DFT results

According to r2SCAN, ordered Ta₀.₅Nb₀.₅Ru₃ (space group Fm-3m, #225) has an atomic volume of 14.5 Å³/atom.
According to r2SCAN, Y₆RhSe₅ (space group C2/m, #12) has a shear modulus G of 41 GPa and a Young's modulus E of 101 GPa.
According to HSE06, Cs₂GeTeSe₂ (space group C2/m, #12) has a calculated smallest direct gap of 1.83 eV, a calculated fundamental gap including spin–orbit effects of 1.72 eV, a crystallographic density Dx of 4.07 g/cc and an energy relative to the most stable decomposition products of 12 meV atom⁻¹.
At the r2SCAN level, Tl₂HfO₃ (space group P2₁/m, #11) shows a shear modulus G of 14 GPa and a Young's modulus E of 36 GPa.
At the r2SCAN+rVV10 level, AlGeSbO₆ (space group P4₂nm, #102) shows a calculated energy gap of 2.82 eV.
At the r2SCAN level, a (010)-oriented surface of CuZn₂O₃ (space group Imm2, #44) shows a surface energy σ of 0.93 J m-2.
At the G₀W₀@r2SCAN (with r2SCAN's spin-orbit coupling added) level, Sr2ScNbO6 (space group P21/c) shows a calculated min. direct gap (G0W0, incl. SOC) of 5.12 eV and a calculated difference between the direct and fundamental band gaps (G0W0+SOC) of 0.02 eV.
According to r2SCAN, Sc₁₁ThN₁₂ (space group C2/m, #12) has an atomic volume of 12.0 Å³/atom.